## AlGa₅InP₇ (space group Imm2, orthorhombic), V_Ga⁰ (site 3 of 5), 28-atom cell, from the pure elements
r2SCAN results
remark: doubtful: it includes the strain energy of another functional's geometry
ΔE_f: 4.70 eV